Q: What does r2SCAN+U give for a neutral Ba vacancy defect (Vac_Ba) in BaSrFe4O8 (barium strontium iron oxide) (space group P-31m, #162) (Ba-rich)?
A: The change of net moment is 0.0 μB.

Task: estimate the r2SCAN result for the (0001) surface plane of Zr5Pb3Se (zirconium lead selenide) (space group P6_3/mcm, #193) (top layer half a plane of Zr2Se, then Zr3Pb3).
Answer: tensile surface stress averaged over directions 1.1 N/m

Task: estimate the r2SCAN with HSE06 band edges result for Ta on the Nb site (Ta_Nb) in Li8TaNb7O24 (lithium tantalum niobium oxide) (space group R3, #146) (site 9b at 0.0 0.5 0.28) (remark: further charges may be stable; Its formation energy is below zero at every Fermi level, so either the crystal takes up this defect in bulk, or a competing phase that would limit it isn't listed).
Answer: transition level above valence band (+4/0) 0.87 eV and transition level below conduction band (+4/0) 4.17 eV

Task: estimate the r2SCAN+rVV10 result for the (10-11) CdAlSbTe surface (space group R3m, #160) (top layer Te, then Al and, on the other side, top layer Cd, then Sb).
Answer: mean surface energy 0.72 J/m² and mean tensile surface stress averaged over directions 0.4 N/m

Task: estimate the HSE06 result for Pt vacancy in MgPt3O6 (space group Cmmm) (site 2b at 0.5 0 0) (remark: further charges may be stable).
Answer: transition level above valence band (0/-1) 0.06 eV, transition level below conduction band (0/-1) 1.28 eV, transition level above valence band (-1/-2) 0.23 eV and transition level below conduction band (-1/-2) 1.10 eV

Q: What does HSE06 give for a random substitutional alloy of Sr3Si0.875Ge0.125O (space group Pnma, #62)?
A: The calculated band gap with spin-orbit coupling is 0.67 eV, the calculated gap bowing is 0.10 eV and the bowing with spin-orbit coupling is 0.21 eV.

Task: estimate the r2SCAN result for a neutral Mo vacancy defect (Vac_Mo) in μ-Mo6Fe7 (site 6c at 0 0 0.45, Mo-rich).
Answer: defect formation energy 1.95 eV

Task: estimate the HSE06 result for the (001) surface plane of BiSc3S6 (bismuth scandium sulfide) (space group P2_1/m, #11) (top layer Sc, then S, from the bulk band edges).
Answer: electron affinity 3.42 eV